Simulation summary

According to PBE, VReIrPt [Pmm2] (-3% (001) biaxial strain) has an a-axis lattice constant of 2.643 Å, a cell length b of 4.264 Å, a lattice parameter c of 4.918 Å, a theoretical density of 18.71 g/cc, an average nearest-neighbor distance of 2.637 Å and a distance from platinum to the closest atom in its first coordination shell of 2.641 Å.

According to PBE+D3(BJ), WMoS<sub>2</sub>Te<sub>2</sub> [P-6m2] (remark: without LO-TO splitting) has a highest optical phonon frequency at Γ of 432 cm-1.